crystal; system; functional; E_HOMO [eV]; lowest unoccupied MO energy (orbital may be spatially diffuse) [eV]; ΔE_solv (continuum model) [kJ/mol]; dipole moment relative to the centre of mass [D]
C4H14N3⁺(aq); "singlet, protonated at amine N; ligand, in any protonation state: diethylenetriamine"; ωB97M-V/SMD//B3LYP-D4 with no outer waters; -9.642; 1.203; -244.8; 1.46